DFT results

r2SCAN+rVV10 predicts that the band of the symmetric C-H stretch of CH2 bonded to C and O (mixed with the symmetric C-H stretch of CH3 bonded to C; one mode per cell) at the reacting site after the step O-H* + SiMe3(OEt) → O-SiMe2(OEt)* + CH4 on amorphous SiO2 with a surface OH density of 4.1 nm⁻² (in-plane cell area of 1.5 nm²) (remark: one small patch, and a learned potential made the glass; the product may have lower forms) has a mean bond distance of the stretching bonds of 1.095 angstrom, a Cartesian IFC between the bonded atoms in the bond direction of 29.1 eV/Å² and a contribution of the assigned motion to the band of 68 %.